Computed values

compound; space group; case; functional; remark; result
gaseous AlMe2(iPr-amd); -; iPr-amd: N,N'-diisopropylacetamidinato; PBE0-D3(BJ); -; "dipole moment μ 3.86 D; energy of the highest occupied molecular orbital -6.17 eV; theoretical HOMO-LUMO energy gap 5.78 eV; E_ZPE 829.9 kJ/mol; standard-state entropy at 298 K 579 J/(mol K); harmonic wavenumber of the strongest infrared band 1580 1/cm"
gas-phase reaction YH3 → YH2 + H; -; -; r2SCAN-D4//PBE0-D3(BJ); not checked against measurements; BDE_298 288.1 kJ/mol
dissociative (e,2e) reaction of gas-phase PI3 leading to neutral PI2 and the I⁺ ion; -; -; ωB97M-V//ωB97X-D3(BJ); not checked against measurements; 0 K thermochemical threshold energy 12.13 eV
amorphous Si3N4 with 4.3 NH2 and 4.3 NH per nm²; -; "bis(cyclopentadienyl)dimethylhafnium adsorbed on a full inhibitor layer of butanal (bound by butanal → C4H8O*; 0.9 per nm²), 1.16 nm² cell, gas at 10 Pa"; transition-state theory on optB88-vdW//r2SCAN+rVV10; "not checked against measurements; one patch of a glass that a learned potential made; the slab has a lower form; with estimated vibrations"; base-10 logarithm of the equilibrium fractional coverage of the intact adsorbate at 250 °C, without reactions -4.2
diamond cubic Si; Fd-3m; In on Si's site next to interstitial Si, charge 0, spin 1/2, about Cs symmetry, nucleus: Si with 4 Si at 2.35 to 2.40 Å, 2.73 Å from the atom with the most spin; r2SCAN on HSE06 geometries; "probably depends on the cell's size; rough, as it's sensitive to the k-mesh; the isotropic part lacks core polarization"; "isotropic hyperfine constant a(²⁹Si) -3.56 MHz; b(²⁹Si) (A∥ = a + 2b) 0.72 MHz"
gaseous ZnH(OH); -; name: hydrido(hydroxo)zinc; CCSD(T)//ωB97X-D3(BJ); not checked against measurements; "IE_v 11.04 eV; first adiabatic ionization energy 10.72 eV"
amorphous In-Ga-Zn-O (In:Ga:Zn = 2:1:1); -; "Ga atom (bonded to 4 O; 3.75 Å from the defect) at an O vacancy holding two H (charge 0; as two H on metals; the missing O was bonded to 4 In; nearest metals In at 1.9 Å, In at 2.4 Å, In at 2.6 Å, In at 3.5 Å and In at 3.6 Å)"; HSE06 on r2SCAN geometries; "such values missed their lab check; a learned potential made the glass; includes a lasting rearrangement of the glass"; ⁷¹Ga quadrupole coupling constant (C_Q) 22.3 MHz
MgO(100) slab with 5.7 HCl per nm² adsorbed on its originally bare surface; -; removal of one surface atom as MgCl2(g), A = 1.41 nm² per surface cell; RPBE//r2SCAN+rVV10; "not checked against measurements; a rebuilt layer, which a real surface needn't reach; an upper bound"; removal energy at the easiest site found, with any ligands taken from the surface 1.54 eV